compound & symmetry & functional & net magnetic moment μ [μ_B/atom] \\
\hline
K$_3$Pa$_2$PuSe$_6$ & C2/m & r2SCAN+rVV10 & 0.00 \\
Ti$_3$Pd$_4$Au & Pmma & r2SCAN & 0.00 \\
Cu1 F6 In1 Rb1 & Imma & r2SCAN+U & 0.00 \\
Sc$_{10}$Sn$_3$As$_3$ & P$\bar{6}$2m & r2SCAN & 0.00 \\